When the (0001) surface of Ni3In [P63/mmc] (10.4 Å film) is calculated with DFT-LDA, the WF is 5.0 eV.